When the zinc-blende gallium nitride(110) surface (film thickness 8.1 Å) is calculated with DFT-PBE, the IP is 5.77 eV. When GaN (P63mc) is measured, the ionisation energy is 7.5 eV (p-type; sum of electron affinity and band gap). We ran PW91 on the wurtzite H$_{4}$NF(10$\bar{1}$0) surface (film thickness 7.5 Å) and found that its IP is 6.78 eV.